DFT results

| compound | case | theory | remark | sulfur 2p3/2 ionisation energy referred to the adsorbate-free surface's vacuum level after calibration against a single measured line [eV] |
|---|---|---|---|---|
| α-cristobalite SiO2(101) with 4.9 single silanols per nm² | S atom (in Cl2HMoOS; bonded to H and Mo; accepting an H bond from O) of the adsorbed product of the step O-MoOCl3* + H2S → O-MoOCl2(SH)* + HCl (earlier: MoOCl4 binds at O-H and loses Cl as HCl), coverage 0.61 per nm² | r2SCAN ΔSCF on r2SCAN+rVV10 geometries | its lab check passed, but had no case like this; the product may have lower forms | 168.38 |
| am-HfO2 with a surface OH concentration of 6.7 per nm² | S atom (in ClOS; bonded to O and Cl, and to O of the surface; accepting an H bond from O) of reacted SOCl2 (split into ClO2S (with O from the slab, on Hf) and Cl (on Hf)), coverage 0.84 per nm² | PBEsol ΔSCF on r2SCAN+rVV10 geometries | its lab check passed, but had no case like this; one small patch, and a learned potential made the glass; other products may be lower; less sure, as electrons probably drifted into a level that the hole pulls down | 171.16 |